Computed values

When an O atom (bonded to 1 In, 1 Ga and 2 Zn; 3.01 Å from the defect) at interstitial H (charge -1; as a hydroxyl; nearest metals Zn at 2.4 Å, In at 2.6 Å, In at 3.0 Å, Ga at 3.2 Å and Ga at 3.2 Å) in low-density amorphous InGaZnO<sub>4</sub> (5.24 g/cm³) is calculated with r²SCAN (remark: such values missed their lab check; a learned potential made the glass; metals trap two of the electrons, and in HSE06 such forms are almost never as stable as charge +1; includes a lasting rearrangement of the glass; the sign means little, as η is near 1), the C_Q(¹⁷O) is -2.52 MHz and the η (EFG) is 0.97.